Computed values

Within HISS, Ru on Ga's site in wurtzite GaN [P63mc] (net spin 1 μB at charge 0 and 2 μB at charge -1, in a metastable form at charge -1) (remark: a lower electronic state was found; such values missed their lab check) is found to have a relaxation energy (charge 0, from the geometry of charge -1) of 0.71 eV, a Huang Rhys factor (charge 0, from the geometry of charge -1) of 13, an effective phonon energy (charge 0, along the 0/-1 configuration coordinate) of 51 meV, a relaxation energy (charge -1, from the geometry of charge 0) of 0.72 eV, a Huang Rhys factor (charge -1, from the geometry of charge 0) of 13 and an effective phonon energy (charge -1, along the 0/-1 configuration coordinate) of 48 meV.

A pair made of an yttrium substitutional on aluminum and an aluminum monovacancy in AlN (M$_{tot}$ = 2 μ_B at q = -1, M$_{tot}$ = 1 μ_B at q = -2, metastable state at q = -2) was studied in hybrid DFT (HSE06) (remark: such values missed their lab check), where its relaxation energy (charge -1, from the geometry of charge -2) equals 0.70 eV, its Huang Rhys factor (charge -1, from the geometry of charge -2) equals 14, its effective phonon energy (charge -1, along the -1/-2 configuration coordinate) equals 42 meV, its relaxation energy (charge -2, from the geometry of charge -1) equals 0.75 eV, its Huang Rhys factor (charge -2, from the geometry of charge -1) equals 15 and its effective phonon energy (charge -2, along the -1/-2 configuration coordinate) equals 40 meV.

Within HISS, a rhenium substitutional on silicon in beta-Si$_3$N$_4$ (total spin moment of 2 μB in the +1 charge state and 1 μB in the 0 charge state) (remark: such values missed their lab check) is found to have a relaxation energy (charge +1, from the geometry of charge 0) of 0.67 eV, a Huang Rhys factor (charge +1, from the geometry of charge 0) of 14, an effective phonon energy (charge +1, along the +1/0 configuration coordinate) of 38 meV, a relaxation energy (charge 0, from the geometry of charge +1) of 0.66 eV, a Huang Rhys factor (charge 0, from the geometry of charge +1) of 14 and an effective phonon energy (charge 0, along the +1/0 configuration coordinate) of 38 meV.

Within HISS, an iridium substitutional on indium in InP (total spin moment of 1 μB in the +1 charge state and 2 μB in the 0 charge state) (remark: the spin is unsure; such values missed their lab check) is found to have a relaxation energy (charge +1, from the geometry of charge 0) of 0.21 eV, a Huang Rhys factor (charge +1, from the geometry of charge 0) of 13, an effective phonon energy (charge +1, along the +1/0 configuration coordinate) of 15 meV, a relaxation energy (charge 0, from the geometry of charge +1) of 0.21 eV, a Huang Rhys factor (charge 0, from the geometry of charge +1) of 13 and an effective phonon energy (charge 0, along the +1/0 configuration coordinate) of 15 meV.

A germanium monovacancy in zincblende Si$_{0.5}$Ge$_{0.5}$ (alloy with ordered site occupancy, spin-only moment 1 μ_B at charge state -1, 2 μ_B at charge state -2) was studied in HISS (remark: the same atoms are lower as another defect; the spin is unsure; a lower electronic state was found; such values missed their lab check), where its relaxation energy (charge -1, from the geometry of charge -2) equals 0.22 eV, its Huang Rhys factor (charge -1, from the geometry of charge -2) equals 16, its effective phonon energy (charge -1, along the -1/-2 configuration coordinate) equals 14 meV, its relaxation energy (charge -2, from the geometry of charge -1) equals 0.22 eV, its Huang Rhys factor (charge -2, from the geometry of charge -1) equals 19 and its effective phonon energy (charge -2, along the -1/-2 configuration coordinate) equals 12 meV.

A pair made of a gallium monovacancy and an oxygen monovacancy in InGaZnO$_4$ [No. 10] (ordered-cation cell, O site, neighbours 2 Ga + 2 Zn, d$_{avg}$ = 2.03 Å, M = 1 μB (q = +2), M = 2 μB (q = +1), metastable at q = +1) was studied in DD-r2SCAN (remark: one charge is never the lowest (negative U); such values missed their lab check), where its relaxation energy (charge +2, from the geometry of charge +1) equals 1.52 eV, its Huang Rhys factor (charge +2, from the geometry of charge +1) equals 64, its effective phonon energy (charge +2, along the +2/+1 configuration coordinate) equals 21 meV, its effective phonon energy (charge +1, along the +2/+1 configuration coordinate) equals 20 meV and its emission width at 0 K (hole capture at charge +1) equals 0.50 eV.

Zn on Si's site in Si2N2O [Cmc21] (net spin 1 μB at charge -1 and 0 μB at charge -2) was studied in hybrid DFT (HSE06) (remark: such values missed their lab check), where its relaxation energy (charge -1, from the geometry of charge -2) equals 0.75 eV, its Huang Rhys factor (charge -1, from the geometry of charge -2) equals 12, its effective phonon energy (charge -1, along the -1/-2 configuration coordinate) equals 48 meV, its relaxation energy (charge -2, from the geometry of charge -1) equals 1.01 eV, its Huang Rhys factor (charge -2, from the geometry of charge -1) equals 16 and its effective phonon energy (charge -2, along the -1/-2 configuration coordinate) equals 56 meV.

Within DD-r2SCAN, a molybdenum monovacancy in 2H-MoS$_2$ [No. 194] (total spin moment of 0 μB in the 0 charge state and 1 μB in the -1 charge state) (remark: the spin is unsure; may be a broken-symmetry spin state; such values missed their lab check) is found to have a relaxation energy (charge 0, from the geometry of charge -1) of 0.02 eV, a Huang Rhys factor (charge 0, from the geometry of charge -1) of 0.72, an effective phonon energy (charge 0, along the 0/-1 configuration coordinate) of 26 meV, a relaxation energy (charge -1, from the geometry of charge 0) of 0.02 eV, a Huang Rhys factor (charge -1, from the geometry of charge 0) of 0.75 and an effective phonon energy (charge -1, along the 0/-1 configuration coordinate) of 27 meV.

An oxygen monovacancy in α-Al$_2$O$_3$ (total spin moment of 1 μB in the +1 charge state and 0 μB in the 0 charge state) was studied in DD-r2SCAN (remark: such values missed their lab check), where its relaxation energy (charge +1, from the geometry of charge 0) equals 1.75 eV, its Huang Rhys factor (charge +1, from the geometry of charge 0) equals 27, its effective phonon energy (charge +1, along the +1/0 configuration coordinate) equals 57 meV, its relaxation energy (charge 0, from the geometry of charge +1) equals 1.67 eV, its Huang Rhys factor (charge 0, from the geometry of charge +1) equals 27 and its effective phonon energy (charge 0, along the +1/0 configuration coordinate) equals 56 meV.

Interstitial cobalt in ordered In$_{0.75}$Al$_{0.25}$As [No. 215] (atomically ordered alloy) was studied in hybrid DFT (HSE06) (remark: a lower state may be missing; a charge may not be stable; unreliable, as a larger cell changes the relaxation energy greatly; this method missed its lab check on levels), where its relaxation energy (electron capture at charge +2) equals 0.15 eV and its mean phonon energy (electron capture at charge +2) equals 24 meV.

Within DFT (r2SCAN), a pair made of a substitutional arsenic atom and a vacancy in Si (total spin moment of 1 μB in the 0 charge state and 0 μB in the -1 charge state) (remark: the spin is unsure; a lower electronic state was found; such values missed their lab check) is found to have a relaxation energy (charge 0, from the geometry of charge -1) of 0.24 eV, a Huang Rhys factor (charge 0, from the geometry of charge -1) of 15, an effective phonon energy (charge 0, along the 0/-1 configuration coordinate) of 16 meV, a relaxation energy (charge -1, from the geometry of charge 0) of 0.23 eV, a Huang Rhys factor (charge -1, from the geometry of charge 0) of 16 and an effective phonon energy (charge -1, along the 0/-1 configuration coordinate) of 15 meV.

Within DFT (r2SCAN), interstitial carbon in α-quartz SiO$_2$ (total spin moment of 1 μB in the -1 charge state and 0 μB in the -2 charge state) (remark: such values missed their lab check) is found to have a relaxation energy (charge -1, from the geometry of charge -2) of 1.33 eV, a Huang Rhys factor (charge -1, from the geometry of charge -2) of 24, an effective phonon energy (charge -1, along the -1/-2 configuration coordinate) of 46 meV, a relaxation energy (charge -2, from the geometry of charge -1) of 1.34 eV, a Huang Rhys factor (charge -2, from the geometry of charge -1) of 23 and an effective phonon energy (charge -2, along the -1/-2 configuration coordinate) of 50 meV.

A gold substitutional on hafnium in monoclinic HfO$_2$ [No. 14] (total spin moment of 1 μB in the +2 charge state and 0 μB in the +1 charge state) was studied in HISS (remark: such values missed their lab check), where its relaxation energy (charge +2, from the geometry of charge +1) equals 1.24 eV, its Huang Rhys factor (charge +2, from the geometry of charge +1) equals 38, its effective phonon energy (charge +2, along the +2/+1 configuration coordinate) equals 28 meV, its relaxation energy (charge +1, from the geometry of charge +2) equals 1.34 eV, its Huang Rhys factor (charge +1, from the geometry of charge +2) equals 39 and its effective phonon energy (charge +1, along the +2/+1 configuration coordinate) equals 30 meV.

Within DD-r2SCAN, a pair made of a carbon monovacancy and a silicon monovacancy in 4H-SiC (C(k) and Si(k) sites, spin moment 1 μB in the -1 charge state and 0 μB in the -2 charge state, with the -2 state in a metastable geometry) (remark: such values missed their lab check) is found to have a relaxation energy (charge -1, from the geometry of charge -2) of 0.36 eV, a Huang Rhys factor (charge -1, from the geometry of charge -2) of 5.1, an effective phonon energy (charge -1, along the -1/-2 configuration coordinate) of 61 meV, a relaxation energy (charge -2, from the geometry of charge -1) of 0.38 eV, a Huang Rhys factor (charge -2, from the geometry of charge -1) of 5.3 and an effective phonon energy (charge -2, along the -1/-2 configuration coordinate) of 65 meV.

Cr on Ge's site in diamond-cubic Ge [Fd-3m] (net spin 2 μB at charge 0 and 3 μB at charge -1) was studied in DFT (r2SCAN) (remark: may be a broken-symmetry spin state; such values missed their lab check), where its relaxation energy (charge 0, from the geometry of charge -1) equals 0.11 eV, its Huang Rhys factor (charge 0, from the geometry of charge -1) equals 11, its effective phonon energy (charge 0, along the 0/-1 configuration coordinate) equals 10 meV, its relaxation energy (charge -1, from the geometry of charge 0) equals 0.00 eV, its Huang Rhys factor (charge -1, from the geometry of charge 0) equals 0.17 and its effective phonon energy (charge -1, along the 0/-1 configuration coordinate) equals 10 meV.

Within hybrid DFT (HSE06), a sulfur substitutional on oxygen in MgO (total spin moment of 0 μB in the +2 charge state and 1 μB in the +1 charge state) (remark: from an extrapolated curve; such values missed their lab check) is found to have a relaxation energy (charge +2, from the geometry of charge +1) of 1.53 eV.